First-principles data

HSE06 run on polar orthorhombic hafnium(IV) oxide [Pca2_1, #29], carbon substituting for oxygen, charge +1, spin 1/2, on the O site with 4 Hf at a mean 2.18 Å, about C1 symmetry, nucleus: O with 3 Hf at 2.04 to 2.22 Å, 2.56 Å from the atom with the most spin (remark: the electron may be partly the host's own) finished: principal ¹⁷O hyperfine value (smallest in size) = -14.3 MHz, principal ¹⁷O hyperfine value (middle in size) = -14.5 MHz, principal ¹⁷O hyperfine value (largest in size) = -34.3 MHz, core-polarization part of the isotropic ¹⁷O hyperfine coupling = 4.97 MHz
HSE06 run on α-quartz silicon(IV) oxide [P3_221, #154], silicon monovacancy adjacent to a hydrogen interstitial, charge +1, spin 1, about C1 symmetry, nucleus: O with 1 O at 1.21 Å, part of the defect and with the most spin finished: principal ¹⁷O hyperfine value (smallest in size) = 59.2 MHz, principal ¹⁷O hyperfine value (middle in size) = -83.7 MHz, principal ¹⁷O hyperfine value (largest in size) = -84.7 MHz, core-polarization part of the isotropic ¹⁷O hyperfine coupling = 77.4 MHz